With PBEsol, we obtain for a Si_B center in AlBN2 (P3m1, no. 156) (1 out of 9) a net spin moment of the cell of 0.999 μB and a largest spin moment on one atom of 0.087 μB.